* Ni4Al2BiSb (Pm, No. 6), uniaxial strain ∥ [001]: +0.5%: PET-OMat-S (machine-learned potential) volume 15 Å³/atom
* Li2CdSnGe2 (R3m): PBE volume 22 Å³/atom
* Cd3HgZn2Te6 (P3m1, No. 156), at a pressure of 1.5 GPa: PBEsol (remark: doubtful: the gap is so narrow that the bands may be inverted) conduction-band effective mass 0.04 m₀
* body-centered tetragonal zinc oxide, biaxially strained by +3% in the (001) plane, cell otherwise fixed: PBEsol (remark: doubtful) lowest Γ-point phonon frequency excluding acoustic modes (imaginary reported as negative) 71.10 1/cm, average ε∞ 5.763, zero-frequency electronic refractive index (directional average) 2.401; vs expt.: unstrained ZnO (2H, P63mc): electronic permittivity 3.72; unstrained ZnO (phase not stated): refractive index 2.01 (at 589 nm, hexagonal)
* lithium hydroxide (P4/nmm, No. 129), biaxially strained by +2% in the (001) plane, cell otherwise fixed: PBE+D3(BJ) mean nearest-neighbor separation 1.302 Å, d_min(H–first shell) 0.970 Å, longest H–neighbour distance in the first coordination sphere 0.970 Å
* PbGeSiN4 (Pm), on the lattice of SnGeSiN4: LDA calculated bandgap energy 0.7 eV
* Pb2SnTiO6 (P4/mmm, No. 123): PBE volume 13 Å³/atom
* BaBrI, sheet: PBEsol conduction-band effective mass 0.85 m₀